Computed values

crystal	symmetry	case	functional	length of the most stretched W–C bond at 0% tensile strain [Å]	length of the most stretched W–C bond at 1% tensile strain [Å]	length of the most stretched W–C bond at 2.5% tensile strain [Å]	length of the most stretched W–C bond at 5% tensile strain [Å]	length of the most stretched W–C bond at 7.5% tensile strain [Å]	length of the most stretched W–C bond at 10% tensile strain [Å]
CW	P-6m2	WC-type, [2-1-10] tension under a constant hydrostatic pressure of 4 GPa, other stress components relaxed, stress and strain relative to the hydrostatic state	DFT-r2SCAN	2.192	2.198	2.207	2.224	2.242	2.261